Calculated properties

When In₂CuSb (Amm2) is calculated with PBEsol, the density is 6.888 g/cm³, the average nearest-neighbor distance ⟨dNN⟩ is 2.608 Å, the cell parameter a is 4.215 Å, the lattice parameter b is 4.979 Å, the cell parameter along the c axis is 9.534 Å and the average distance from the Cu site to its 6 nearest neighbors is 2.623 Å.
When MgScAlTe4 (I-4) (+0.5% uniaxial strain along [110]) is calculated with PBEsol, the strain energy Es is 0.078 meV per atom and the uniaxial stress σ (positive in tension) is 0.157 GPa.
We ran PBEsol on MnNi₅P (P4/mmm) and found that its volume per atom is 11.1 A^3/atom.
When CaCu₃Si₂ (C2/m) is calculated with SevenNet-0 (machine-learned potential), the elastic-constant Debye temperature TD is 320.4 K.